Crystal  Case  Functional  Remark  Result
amorphous oxide with a metal composition of In:Ga:Zn = 5:1:6  O atom (bonded to 1 In and 3 Zn; 3.18 Å from the defect) at an O vacancy holding one H (charge -1; as H on metal; the missing O was bonded to 3 In; nearest metals In at 1.9 Å, In at 2.2 Å, In at 2.4 Å, In at 2.5 Å and Ga at 3.6 Å)  r2SCAN  not checked against measurements; a learned potential made the glass; it may ionize in a larger cell; metals trap two of the electrons, and in HSE06 such forms are almost never as stable as charge +1; includes a lasting rearrangement of the glass; without the cell's charged background, about 0.2 eV higher per unit of positive charge; with the core hole its sign may differ  initial-state ΔBE(O 1s) vs. the O mean in the defect-free film 0.14 eV; initial-state contribution to the O 1s binding energy shift, referenced to the same atom with no defect present 0.17 eV
amorphous In2O3  O atom (bonded to 3 In; 3.48 Å from the defect) at interstitial H (charge +1; as a hydroxyl; nearest metals In at 2.7 Å, In at 2.7 Å, In at 2.8 Å, In at 3.1 Å and In at 3.3 Å)  r2SCAN  not checked against measurements; a learned potential made the glass; includes a lasting rearrangement of the glass; without the cell's charged background, about 0.2 eV higher per unit of positive charge; with the core hole its sign may differ  initial-state ΔBE(O 1s) vs. the O mean in the defect-free film -0.31 eV; initial-state contribution to the O 1s binding energy shift, referenced to the same atom with no defect present -0.30 eV
amorphous oxide with a metal composition of In:Ga:Zn = 3:1:2  O atom (neighbours In at 2.03 Å (which has 5 O), In at 2.05 Å (6 O), In at 2.08 Å (6 O)), defect-free, quenched sample 3  r2SCAN  not checked against measurements; a learned potential made the glass  initial-state ΔBE(O 1s) vs. the O mean in the defect-free film -0.24 eV
amorphous oxide with a metal composition of In:Ga:Zn = 1:2:1  O atom (neighbours In at 2.05 Å (which has 5 O), In at 2.11 Å (5 O), In at 2.14 Å (4 O); 3.02 Å from the defect) at an O vacancy (charge 0; the missing O was bonded to 1 In and 2 Ga; nearest metals In at 1.6 Å, Ga at 1.7 Å, Ga at 2.9 Å, In at 3.1 Å and Zn at 3.4 Å)  r2SCAN  not checked against measurements; a learned potential made the glass; includes a lasting rearrangement of the glass; with the core hole its sign may differ  initial-state ΔBE(O 1s) vs. the O mean in the defect-free film -0.70 eV; initial-state contribution to the O 1s binding energy shift, referenced to the same atom with no defect present -0.56 eV
amorphous In-Ga-Zn oxide (In:Ga:Zn = 1:1:2)  O atom (neighbours Ga at 1.84 Å (which has 4 O), Ga at 1.85 Å (3 O), In at 2.13 Å (6 O); 2.73 Å from the defect) at an O vacancy holding one H (charge +1; as H on metal; the missing O was bonded to 2 Ga and 1 Zn; nearest metals Ga at 1.8 Å, Ga at 2.1 Å, Ga at 3.2 Å, Zn at 3.4 Å and Zn at 3.4 Å)  r2SCAN  not checked against measurements; a learned potential made the glass; includes a lasting rearrangement of the glass; without the cell's charged background, about 0.2 eV higher per unit of positive charge; with the core hole its sign may differ  initial-state ΔBE(O 1s) vs. the O mean in the defect-free film 0.13 eV; initial-state contribution to the O 1s binding energy shift, referenced to the same atom with no defect present 0.41 eV
amorphous InGaZnO4 of low density (5.24 g/cm³)  O atom (bonded to 3 In and 1 Zn; 3.89 Å from the defect) at interstitial H (charge -1; as H on metal; nearest metals In at 1.7 Å, Ga at 3.1 Å, Ga at 3.5 Å, Zn at 3.7 Å and Ga at 3.7 Å)  r2SCAN  not checked against measurements; a learned potential made the glass; usually not the lowest form at this charge; without the cell's charged background, about 0.2 eV higher per unit of positive charge; with the core hole its sign may differ  initial-state ΔBE(O 1s) vs. the O mean in the defect-free film 0.18 eV; initial-state contribution to the O 1s binding energy shift, referenced to the same atom with no defect present -0.34 eV
amorphous oxide with a metal composition of In:Ga:Zn = 3:1:1  O atom (bonded to 3 In and 1 Zn; 3.04 Å from the defect) at interstitial H (charge -1; as a hydroxyl; nearest metals In at 2.7 Å, In at 2.8 Å, In at 2.9 Å, In at 3.0 Å and Zn at 3.1 Å)  r2SCAN  not checked against measurements; a learned potential made the glass; metals trap two of the electrons, and in HSE06 such forms are almost never as stable as charge +1; includes a lasting rearrangement of the glass; without the cell's charged background, about 0.2 eV higher per unit of positive charge; with the core hole its sign may differ  initial-state ΔBE(O 1s) vs. the O mean in the defect-free film -0.09 eV; initial-state contribution to the O 1s binding energy shift, referenced to the same atom with no defect present -0.06 eV
amorphous gallium zinc oxide with an atomic Ga:Zn ratio of 1:5  O atom (neighbours Zn at 1.83 Å (which has 3 O), Zn at 1.89 Å (5 O), Zn at 1.94 Å (4 O); 3.22 Å from the defect) at an O vacancy (charge +2; the missing O was bonded to 4 Zn; nearest metals Zn at 2.3 Å, Zn at 2.7 Å, Zn at 2.8 Å, Zn at 3.4 Å and Zn at 3.7 Å)  r2SCAN  not checked against measurements; a learned potential made the glass; without the cell's charged background, about 0.2 eV higher per unit of positive charge; with the core hole its sign may differ  initial-state ΔBE(O 1s) vs. the O mean in the defect-free film -0.83 eV; initial-state contribution to the O 1s binding energy shift, referenced to the same atom with no defect present -1.17 eV
amorphous form of Ga2O3  O atom (bonded to 3 Ga; 3.62 Å from the defect) at interstitial H (charge -1; as a hydroxyl; nearest metals Ga at 2.5 Å, Ga at 2.5 Å, Ga at 2.6 Å, Ga at 2.7 Å and Ga at 2.7 Å)  r2SCAN  not checked against measurements; a learned potential made the glass; metals trap two of the electrons, and in HSE06 such forms are almost never as stable as charge +1; includes a lasting rearrangement of the glass; without the cell's charged background, about 0.2 eV higher per unit of positive charge; with the core hole its sign may differ  initial-state ΔBE(O 1s) vs. the O mean in the defect-free film -0.01 eV; initial-state contribution to the O 1s binding energy shift, referenced to the same atom with no defect present 0.12 eV
amorphous gallium zinc oxide with an atomic Ga:Zn ratio of 1:2  O atom (bonded to 2 Ga and 1 Zn; 3.84 Å from the defect) at interstitial H (charge -1; as H on metal; nearest metals Zn at 1.6 Å, Zn at 1.8 Å, Zn at 2.8 Å, Zn at 3.2 Å and Ga at 3.3 Å)  r2SCAN  not checked against measurements; a learned potential made the glass; usually not the lowest form at this charge; includes a lasting rearrangement of the glass; without the cell's charged background, about 0.2 eV higher per unit of positive charge; with the core hole its sign may differ  initial-state ΔBE(O 1s) vs. the O mean in the defect-free film 0.20 eV; initial-state contribution to the O 1s binding energy shift, referenced to the same atom with no defect present -0.03 eV
amorphous indium gallium oxide with an atomic In:Ga ratio of 2:1  O atom (bonded to 3 In and 1 Ga; 3.33 Å from the defect) at an O vacancy (charge +2; the missing O was bonded to 1 In and 2 Ga; nearest metals Ga at 2.1 Å, In at 2.4 Å, Ga at 2.6 Å, In at 3.3 Å and In at 3.3 Å)  r2SCAN  not checked against measurements; a learned potential made the glass; without the cell's charged background, about 0.2 eV higher per unit of positive charge; with the core hole its sign may differ  initial-state ΔBE(O 1s) vs. the O mean in the defect-free film 0.27 eV; initial-state contribution to the O 1s binding energy shift, referenced to the same atom with no defect present 0.14 eV
amorphous oxide with a metal composition of In:Ga:Zn = 4:2:3  O atom (bonded to 4 In; 3.37 Å from the defect) at an O vacancy holding one H (charge +1; as H on metal; the missing O was bonded to 3 In and 1 Zn; nearest metals In at 2.1 Å, In at 2.3 Å, Zn at 2.4 Å, In at 2.7 Å and Zn at 3.1 Å)  r2SCAN  not checked against measurements; a learned potential made the glass; without the cell's charged background, about 0.2 eV higher per unit of positive charge; with the core hole its sign may differ  initial-state ΔBE(O 1s) vs. the O mean in the defect-free film 0.70 eV; initial-state contribution to the O 1s binding energy shift, referenced to the same atom with no defect present 0.11 eV
amorphous In-Zn oxide (In:Zn = 1:3)  O atom (bonded to 1 In and 3 Zn; 3.95 Å from the defect) at interstitial H (charge +1; as a hydroxyl; nearest metals Zn at 2.4 Å, Zn at 2.5 Å, Zn at 2.5 Å, Zn at 2.5 Å and In at 2.6 Å)  r2SCAN  not checked against measurements; a learned potential made the glass; without the cell's charged background, about 0.2 eV higher per unit of positive charge; with the core hole its sign may differ  initial-state ΔBE(O 1s) vs. the O mean in the defect-free film 0.43 eV; initial-state contribution to the O 1s binding energy shift, referenced to the same atom with no defect present 0.28 eV
amorphous oxide with a metal composition of In:Ga:Zn = 2:1:1  O atom (bonded to 3 In and 1 Ga; 2.90 Å from the defect) at an O vacancy holding one H (charge +1; as H on metal; the missing O was bonded to 2 In and 1 Ga; nearest metals In at 2.1 Å, In at 2.1 Å, Ga at 2.8 Å, Zn at 3.7 Å and Ga at 3.9 Å)  r2SCAN  not checked against measurements; a learned potential made the glass; includes a lasting rearrangement of the glass; without the cell's charged background, about 0.2 eV higher per unit of positive charge; with the core hole its sign may differ  initial-state ΔBE(O 1s) vs. the O mean in the defect-free film 0.61 eV; initial-state contribution to the O 1s binding energy shift, referenced to the same atom with no defect present 0.22 eV
amorphous oxide with a metal composition of In:Ga:Zn = 1:3:2  O atom (bonded to 2 Ga and 1 Zn; 3.14 Å from the defect) at an O vacancy holding two H (charge 0; as two H on metals; the missing O was bonded to 2 In and 1 Ga; nearest metals In at 1.8 Å, Ga at 1.8 Å, In at 2.3 Å, Ga at 3.1 Å and Ga at 3.2 Å)  r2SCAN  not checked against measurements; a learned potential made the glass; with the core hole its sign may differ  initial-state ΔBE(O 1s) vs. the O mean in the defect-free film 0.35 eV; initial-state contribution to the O 1s binding energy shift, referenced to the same atom with no defect present 0.01 eV
amorphous indium gallium oxide with an atomic In:Ga ratio of 1:5  O atom (of a hydroxyl; neighbours Ga at 1.94 Å (which has 5 O), In at 2.18 Å (5 O); H at 0.965 Å; 0.96 Å from the defect) at interstitial H (charge -1; as a hydroxyl; nearest metals Ga at 2.4 Å, Ga at 2.7 Å, In at 2.7 Å, Ga at 2.9 Å and Ga at 3.6 Å)  r2SCAN  not checked against measurements; a learned potential made the glass; metals trap two of the electrons, and in HSE06 such forms are almost never as stable as charge +1; includes a lasting rearrangement of the glass; without the cell's charged background, about 0.2 eV higher per unit of positive charge; with the core hole its sign may differ  initial-state ΔBE(O 1s) vs. the O mean in the defect-free film 0.31 eV; initial-state contribution to the O 1s binding energy shift, referenced to the same atom with no defect present 0.60 eV
amorphous In-Ga-Zn oxide (In:Ga:Zn = 1:3:6)  O atom (bonded to 1 In and 3 Zn; 3.92 Å from the defect) at an O vacancy holding two H (charge +2; as one H on metal and a hydroxyl; the missing O was bonded to 1 Ga and 3 Zn; nearest metals Ga at 1.8 Å, Zn at 2.1 Å, Zn at 2.3 Å, Zn at 2.8 Å and Zn at 3.3 Å)  r2SCAN  not checked against measurements; a learned potential made the glass; the structure isn't a minimum in HSE06; without the cell's charged background, about 0.2 eV higher per unit of positive charge; with the core hole its sign may differ  initial-state ΔBE(O 1s) vs. the O mean in the defect-free film -0.62 eV; initial-state contribution to the O 1s binding energy shift, referenced to the same atom with no defect present 0.05 eV
amorphous oxide with a metal composition of In:Ga:Zn = 10:1:1  O vacancy holding one H (charge +1)  r2SCAN  not checked against measurements; a learned potential made the glass; without the cell's charged background, about 0.2 eV higher per unit of positive charge; with the core hole its sign may differ  initial-state O 1s binding energy shift (averaged over O atoms within 4 Å of the defect, relative to the same atoms in the defect-free structure, mean of 12 sites) 0.12 eV; minimum over 12 defect sites of the mean initial-state O 1s core-level binding-energy shift of O atoms within 4 Å of the defect, relative to the same atoms without the defect -0.03 eV; initial-state ΔE_B(O 1s) (mean for the defect's O neighbors within 4 Å, referenced to the same atoms in the defect-free cell, highest of 12 sites) 0.19 eV
amorphous indium gallium oxide with an atomic In:Ga ratio of 1:2  O atom (bonded to 1 In and 2 Ga; 3.17 Å from the defect) at an O vacancy (charge 0; the missing O was bonded to 1 In and 2 Ga; nearest metals Ga at 1.6 Å, Ga at 1.7 Å, In at 2.2 Å, In at 3.3 Å and Ga at 3.5 Å)  r2SCAN  not checked against measurements; a learned potential made the glass; with the core hole its sign may differ  initial-state ΔBE(O 1s) vs. the O mean in the defect-free film 0.16 eV; initial-state contribution to the O 1s binding energy shift, referenced to the same atom with no defect present -0.03 eV
amorphous oxide with a metal composition of In:Ga:Zn = 4:1:1  O atom (bonded to 3 In and 1 Zn; 2.78 Å from the defect) at an O vacancy (charge 0; the missing O was bonded to 3 In and 1 Zn; nearest metals In at 1.9 Å, In at 2.0 Å, In at 2.4 Å, Zn at 2.7 Å and Ga at 3.6 Å)  r2SCAN  not checked against measurements; a learned potential made the glass; it may ionize in a larger cell; with the core hole its sign may differ  initial-state ΔBE(O 1s) vs. the O mean in the defect-free film 0.07 eV; initial-state contribution to the O 1s binding energy shift, referenced to the same atom with no defect present 0.27 eV
amorphous oxide with a metal composition of In:Ga:Zn = 2:2:1  O atom (bonded to 1 In and 2 Ga; 4.00 Å from the defect) at interstitial H (charge -1; as H on metal; nearest metals In at 2.0 Å, Ga at 2.1 Å, In at 2.2 Å, Ga at 2.6 Å and Ga at 3.0 Å)  r2SCAN  not checked against measurements; a learned potential made the glass; usually not the lowest form at this charge; without the cell's charged background, about 0.2 eV higher per unit of positive charge; with the core hole its sign may differ  initial-state ΔBE(O 1s) vs. the O mean in the defect-free film -0.49 eV; initial-state contribution to the O 1s binding energy shift, referenced to the same atom with no defect present -0.14 eV
amorphous In-Ga-Zn oxide (In:Ga:Zn = 1:4:1)  O atom (bonded to 2 Ga and 1 Zn; 3.32 Å from the defect) at an O vacancy (charge 0; the missing O was bonded to 3 Ga; nearest metals Ga at 1.5 Å, Ga at 1.7 Å, Ga at 2.3 Å, Ga at 3.1 Å and Zn at 3.1 Å)  r2SCAN  not checked against measurements; a learned potential made the glass; with the core hole its sign may differ  initial-state ΔBE(O 1s) vs. the O mean in the defect-free film -0.01 eV; initial-state contribution to the O 1s binding energy shift, referenced to the same atom with no defect present 0.03 eV
amorphous gallium zinc oxide with an atomic Ga:Zn ratio of 2:1  O atom (bonded to 3 Ga; 2.84 Å from the defect) at an O vacancy holding one H (charge -1; as H on metal; the missing O was bonded to 2 Ga and 1 Zn; nearest metals Ga at 1.3 Å, Ga at 2.0 Å, Zn at 2.1 Å, Ga at 3.1 Å and Ga at 3.3 Å)  r2SCAN  not checked against measurements; a learned potential made the glass; metals trap two of the electrons, and in HSE06 such forms are almost never as stable as charge +1; without the cell's charged background, about 0.2 eV higher per unit of positive charge; with the core hole its sign may differ  initial-state ΔBE(O 1s) vs. the O mean in the defect-free film 0.77 eV; initial-state contribution to the O 1s binding energy shift, referenced to the same atom with no defect present 0.04 eV
amorphous indium zinc oxide with an atomic In:Zn ratio of 1:2  O atom (neighbours Zn at 1.94 Å (which has 4 O), Zn at 1.97 Å (3 O), Zn at 2.07 Å (4 O), Zn at 2.17 Å (5 O); 2.73 Å from the defect) at an O vacancy (charge +2; the missing O was bonded to 1 In and 3 Zn; nearest metals Zn at 2.0 Å, Zn at 2.2 Å, In at 2.4 Å, Zn at 2.7 Å and Zn at 3.3 Å)  r2SCAN  not checked against measurements; a learned potential made the glass; includes a lasting rearrangement of the glass; without the cell's charged background, about 0.2 eV higher per unit of positive charge; with the core hole its sign may differ  initial-state ΔBE(O 1s) vs. the O mean in the defect-free film 0.28 eV; initial-state contribution to the O 1s binding energy shift, referenced to the same atom with no defect present 0.44 eV
amorphous indium zinc oxide with an atomic In:Zn ratio of 2:1  O atom (bonded to 3 In; 2.58 Å from the defect) at an O vacancy holding one H (charge -1; as H on metal; the missing O was bonded to 3 In; nearest metals In at 1.5 Å, In at 2.1 Å, In at 2.4 Å, Zn at 2.4 Å and In at 3.6 Å)  r2SCAN  not checked against measurements; a learned potential made the glass; it may ionize in a larger cell; metals trap two of the electrons, and in HSE06 such forms are almost never as stable as charge +1; includes a lasting rearrangement of the glass; without the cell's charged background, about 0.2 eV higher per unit of positive charge; with the core hole its sign may differ  initial-state ΔBE(O 1s) vs. the O mean in the defect-free film 0.03 eV; initial-state contribution to the O 1s binding energy shift, referenced to the same atom with no defect present 0.36 eV
amorphous indium zinc oxide with an atomic In:Zn ratio of 5:1  O atom (bonded to 5 In; 3.91 Å from the defect) at an O vacancy (charge +2; the missing O was bonded to 3 In; nearest metals In at 2.0 Å, In at 2.3 Å, In at 2.7 Å, In at 3.2 Å and In at 3.3 Å)  r2SCAN  not checked against measurements; a learned potential made the glass; without the cell's charged background, about 0.2 eV higher per unit of positive charge; with the core hole its sign may differ  initial-state ΔBE(O 1s) vs. the O mean in the defect-free film 0.31 eV; initial-state contribution to the O 1s binding energy shift, referenced to the same atom with no defect present 0.09 eV
amorphous oxide with a metal composition of In:Ga:Zn = 1:1:4  O atom (bonded to 1 In and 3 Zn; 3.34 Å from the defect) at an O vacancy holding one H (charge -1; as H on metal; the missing O was bonded to 1 Ga and 2 Zn; nearest metals Zn at 1.6 Å, Zn at 1.7 Å, Zn at 2.1 Å, Zn at 2.2 Å and Zn at 3.3 Å)  r2SCAN  not checked against measurements; a learned potential made the glass; it may ionize in a larger cell; metals trap two of the electrons, and in HSE06 such forms are almost never as stable as charge +1; includes a lasting rearrangement of the glass; without the cell's charged background, about 0.2 eV higher per unit of positive charge; with the core hole its sign may differ  initial-state ΔBE(O 1s) vs. the O mean in the defect-free film 0.15 eV; initial-state contribution to the O 1s binding energy shift, referenced to the same atom with no defect present -0.25 eV
amorphous oxide with a metal composition of In:Ga:Zn = 2:1:2  O atom (bonded to 1 Ga and 3 Zn; 2.72 Å from the defect) at an O vacancy holding one H (charge +1; as H on metal; the missing O was bonded to 1 In, 1 Ga and 2 Zn; nearest metals Zn at 2.0 Å, Zn at 2.0 Å, Ga at 2.2 Å, In at 2.9 Å and Zn at 3.1 Å)  r2SCAN  not checked against measurements; a learned potential made the glass; includes a lasting rearrangement of the glass; without the cell's charged background, about 0.2 eV higher per unit of positive charge; with the core hole its sign may differ  initial-state ΔBE(O 1s) vs. the O mean in the defect-free film -0.20 eV; initial-state contribution to the O 1s binding energy shift, referenced to the same atom with no defect present 0.24 eV
amorphous In-Ga-Zn oxide (In:Ga:Zn = 5:1:3)  O atom (bonded to 3 In; 2.81 Å from the defect) at an O vacancy holding one H (charge +1; as H on metal; the missing O was bonded to 3 In and 1 Zn; nearest metals Zn at 1.8 Å, In at 2.2 Å, In at 2.3 Å, In at 2.5 Å and In at 3.6 Å)  r2SCAN  not checked against measurements; a learned potential made the glass; without the cell's charged background, about 0.2 eV higher per unit of positive charge; with the core hole its sign may differ  initial-state ΔBE(O 1s) vs. the O mean in the defect-free film -0.78 eV; initial-state contribution to the O 1s binding energy shift, referenced to the same atom with no defect present 0.11 eV
amorphous In-Ga-Zn oxide (In:Ga:Zn = 3:2:1)  O atom (bonded to 3 In and 1 Ga; 3.32 Å from the defect) at an O vacancy (charge 0; the missing O was bonded to 2 In and 1 Ga; nearest metals In at 1.8 Å, In at 2.3 Å, Ga at 2.6 Å, Ga at 3.0 Å and Ga at 3.3 Å)  r2SCAN  not checked against measurements; a learned potential made the glass; it may ionize in a larger cell; with the core hole its sign may differ  initial-state ΔBE(O 1s) vs. the O mean in the defect-free film 0.08 eV; initial-state contribution to the O 1s binding energy shift, referenced to the same atom with no defect present -0.07 eV
amorphous indium zinc oxide with an atomic In:Zn ratio of 1:5  O atom (bonded to 1 In and 3 Zn; 3.18 Å from the defect) at interstitial H (charge -1; as a hydroxyl; nearest metals Zn at 2.3 Å, Zn at 2.3 Å, In at 2.5 Å, Zn at 2.6 Å and Zn at 2.6 Å)  r2SCAN  not checked against measurements; a learned potential made the glass; it may ionize in a larger cell; metals trap two of the electrons, and in HSE06 such forms are almost never as stable as charge +1; includes a lasting rearrangement of the glass; without the cell's charged background, about 0.2 eV higher per unit of positive charge; with the core hole its sign may differ  initial-state ΔBE(O 1s) vs. the O mean in the defect-free film -0.21 eV; initial-state contribution to the O 1s binding energy shift, referenced to the same atom with no defect present 0.04 eV